{"formula": "near-interfacial O vacancy in the am-Al2O3/SnO(001) heterostructure", "case": "site in the amorphous Al2O3 film, 1.5 Å off interface 2, CN = 3 (Al)", "xc": "TASK", "remark": "one site in one model; shallow levels aren't counted", "charge state stable throughout the band gap of SnO [e]": 0.00}